Simulation summary

r2SCAN+rVV10 run on MgHg₂Se₂S in Cmc2₁, neutral missing Se atom, Se-rich finished: formation energy of the unrelaxed defect = 2.95 eV, change in net magnetisation = 0.0 μB
r²SCAN run on Sr₃Au₈Ge₃ in Pnnm, neutral missing Ge atom, site 2d at 0 0.5 0.5, Ge-rich finished: formation energy of the unrelaxed defect = 0.88 eV
r²SCAN run on Cu₂CdO₄ in I4₁/a finished: mean atomic volume = 10.7 Å^3/atom
r²SCAN run on hexagonal niobium disilicide, dilute B at the Si position (remark: with a chemical potential of -0.3 eV for the replaced atom) finished: solution energy E_sol (elemental solute reference) = 1.36 eV